Simulation summary

crystal, space group, system, theory, result
YAgCdP2 (yttrium silver cadmium phosphide), "P3m1, trigonal", "gap: HSE06, wavelength: 589, thickness: 500", "an independent-particle absorption spectrum (r2SCAN, shifted to HSE06's gap)", theoretical energy of the absorption threshold above the fundamental gap 0.29 eV; spread of the absorption onset energy E_onset between polarisations 0.20 eV; optical absorption coefficient α at 589 nm 14.33 per μm; theoretical maximum solar cell efficiency for a film 500 nm thick 26.6 %; refractive index at 589 nm 4.86; birefringence at 589 nm 0.502
Ba2BiBr (barium bismuth bromide), "R-3m, rhombohedral", "gap: own, wavelength: 2000, thickness: 500", r2SCAN+rVV10, theoretical energy of the absorption threshold above the fundamental gap 0.13 eV; theoretical Kane energy at the minimum direct band gap 0.66 eV; spread of the absorption onset energy E_onset between polarisations 0.22 eV; optical absorption coefficient α at 2000 nm 0.00 per μm; theoretical maximum solar cell efficiency for a film 500 nm thick 27.7 %; refractive index at 2000 nm 2.81
Ca2BiCl, R-3m, "gap: own, wavelength: 589, thickness: 500", r2SCAN+rVV10, theoretical energy of the absorption threshold above the fundamental gap 0.21 eV; theoretical Kane energy at the minimum direct band gap 1.28 eV; spread of the absorption onset energy E_onset between polarisations 0.77 eV; optical absorption coefficient α at 589 nm 13.16 per μm; theoretical maximum solar cell efficiency for a film 500 nm thick 21.2 %; refractive index at 589 nm 3.01